We ran PBE on Pd4HfSi [Pmmn] and found that its theoretical density is 11.07 g/cm3, its average nearest-neighbor distance ⟨dNN⟩ is 2.555 angstrom, its a-axis lattice constant is 4.481 angstrom, its b is 5.579 angstrom, its c-axis length is 7.584 angstrom and its average nearest-neighbor distance at the 11-coordinate Hf site is 2.817 angstrom. When W2Cu3Co3 [Amm2] is calculated with PBEsol, the theoretical density is 12.93 g/cm3, the average nearest-neighbor distance ⟨dNN⟩ is 2.472 angstrom, the a-axis lattice constant is 4.173 angstrom, the b is 5.200 angstrom, the c-axis length is 8.703 angstrom and the average nearest-neighbor distance at the 12-coordinate Cu site is 2.555 angstrom. We ran PBE on Al3GaNi2 [Pmmm] (at 3 GPa) and found that its theoretical density is 4.961 g/cm3, its average nearest-neighbor distance ⟨dNN⟩ is 2.443 angstrom and its average nearest-neighbor distance at the 8-coordinate Ni site is 2.445 angstrom. When SnW3Se5Te3 [Pm] is calculated with PBE+D3(BJ), the theoretical density is 8.615 g/cm3, the average nearest-neighbor distance ⟨dNN⟩ is 2.608 angstrom, the a-axis lattice constant is 6.270 angstrom, the b is 3.450 angstrom, the c-axis length is 12.90 angstrom and the angle between the a and c axes of the conventional cell is 90.02 deg. When SrHF [F-43m] (+1.5% biaxial strain in the (001) plane) is calculated with PBEsol, the theoretical density is 3.645 g/cm3, the average nearest-neighbor distance ⟨dNN⟩ is 2.516 angstrom, the shortest Sr nearest-neighbour distance is 2.516 angstrom, the largest Sr–ligand distance in the first coordination shell is 2.516 angstrom and the strain component in the direction normal to (001) is -1.005 %. We ran PBEsol on Zr2N2O [I4/mmm] and found that its theoretical density is 4.291 g/cm3, its average nearest-neighbor distance ⟨dNN⟩ is 2.033 angstrom, its a-axis lattice constant is 3.990 angstrom, its c-axis length is 11.01 angstrom and its average nearest-neighbor distance at the 4-coordinate Zr site is 2.100 angstrom. When ZnTe is calculated with PBEsol, the theoretical density is 5.766 g/cm3, the average nearest-neighbor distance ⟨dNN⟩ is 2.623 angstrom, the a-axis lattice constant is 6.058 angstrom and the average nearest-neighbor distance at the 4-coordinate Zn site is 2.623 angstrom. Measurements on it find a density of 5.7 g/cm³ (zincblende) and a = 6.09 Å (zincblende, 300 K). We ran PBEsol on FeInO3 [Pm-3m] and found that its theoretical density is 6.973 g/cm3, its average nearest-neighbor distance ⟨dNN⟩ is 2.022 angstrom, its a-axis lattice constant is 3.734 angstrom and its average nearest-neighbor distance at the 12-coordinate In site is 2.640 angstrom.